{"formula": "interstitial hydrogen in low-density amorphous InGaZnO4 (5.53 g/cm³)", "case": "mean over sites", "xc": "HSE06 (relaxed in HSE06)", "remark": "a learned potential made the glass; not checked against measurements; the RPA puts such levels lower in energy", "transition level below conduction band (+1/-1, counting only the hydride at -1) [eV]": -0.66}